Simulation summary

* Ir2TiAl4 in R-3m, no. 166: HSEsol density of states within about 0.2 eV of the Fermi energy 0.229 states/eV per atom
* La2PtAl in Amm2, no. 38: HSE06 density of states within about 0.2 eV of the Fermi energy 0.959 states/eV per atom, mean Fermi velocity ⟨vF⟩ 2.758 10⁵ m/s
* V3MoO6 in R3, no. 146: PBEsol density of states within about 0.2 eV of the Fermi energy 0.328 states/eV per atom, spin polarization ratio near the Fermi energy 42.75 %, largest atomic spin magnetic moment 1.044 Bohr magnetons
* cubic lutetium dihydride: rSCAN density of states within about 0.2 eV of the Fermi energy 0.181 states/eV per atom, mean Fermi velocity ⟨vF⟩ 7.700 10⁵ m/s